Simulation summary

Q: What does ωB97M-V//r²SCAN+rVV10 give for 1,3-dimethylimidazol-2-ylidene adsorbed on amorphous SiO2 with 2.1 OSiMe3 and 2.1 OH per nm² (coverage 0.69 per nm², reacted: C5H9N2 (with H from the surface, unbound)) (remark: not checked against measurements; one small patch, and a learned potential made the glass; the surface is metastable, as it has a lower form; other products may be lower)?
A: The reactive adsorption energy from the gas (negative if exothermic) is -1.61 eV.

Q: What does r²SCAN+rVV10 give for SiCl4 adsorbed on bare amorphous InGaZnO4 (coverage 0.86 per nm², reacted: split into SiCl3 (on O and Zn) and Cl (on Ga), 1 Si-Cl bond opened) (remark: not checked against measurements; one small patch, and a learned potential made the glass; other products may be lower)?
A: The reactive adsorption energy from the gas (negative if exothermic) is -3.12 eV.

Task: estimate the r²SCAN+rVV10 result for CF2 on m-HfO2(-111) bearing 2.3 singly coordinated OH, 2.3 bridging OH and 2.3 molecular H2O per nm² (coverage 0.76 per nm², reacted: split into CF (on O) and F (on Hf), 1 C-F bond opened) (remark: not checked against measurements; other products may be lower).
Answer: reactive adsorption energy from the gas (negative if exothermic) -2.27 eV

Q: What does HSE06-D3//r²SCAN+rVV10 give for acetic acid adsorbed on bare α-Al2O3(0001) (coverage 0.73 per nm², reacted: split into C2H3O2 (on Al) and H (on O), 1 O-H bond opened) (remark: other products may be lower)?
A: The reactive adsorption energy from the gas (negative if exothermic) is -2.36 eV.

Task: estimate the ωB97M-V//r²SCAN+rVV10 result for the Si2Cl6 + bare rutile TiO2(110) system (coverage 0.87 per nm², reacted: split into Si2Cl4 (on O) and 2 × Cl (on Ti), 2 Si-Cl bonds opened) (remark: not checked against measurements; depends on the slab's thickness; other products may be lower).
Answer: reactive adsorption energy from the gas (negative if exothermic) -3.47 eV

Q: What does RPBE give for SiH4 adsorbate on the Ti-terminated face of bare TiN(111) (coverage 1.08 per nm², reacted: split into SiH2 (on Ti) and 2 × H (on Ti), 2 Si-H bonds opened) (remark: the same calculation in r2SCAN+rVV10 missed its lab check; the slab's magnetism is unchecked)?
A: The reactive adsorption energy from the gas (negative if exothermic) is -3.75 eV.

Q: What does rev-vdW-DF2 give for H2S on an otherwise clean Rh(111) surface (coverage 1.01 per nm², reacted: split into S (on Rh) and 2 × H (on Rh), 2 S-H bonds opened) (remark: the same calculation in r2SCAN+rVV10 missed its lab check; other products may be lower)?
A: The reactive adsorption energy from the gas (negative if exothermic) is -3.34 eV.

Task: estimate the HSE06-D3//r²SCAN+rVV10 result for HfCp(NMe2)3 adsorbed on hydroxylated wurtzite ZnO(10-10), with 3.0 terminal OH, 3.0 bridging OH and 3.0 H2O per nm² (coverage 0.75 per nm², reacted: HfC11H24N3 (with H from the surface, on O)) (remark: not checked against measurements; other products may be lower).
Answer: reactive adsorption energy from the gas (negative if exothermic) -1.36 eV